{"compound": "PbO", "system": "two-dimensional (2D) nanosheet", "method": "DFT (PBE)", "EA [eV]": 2.02}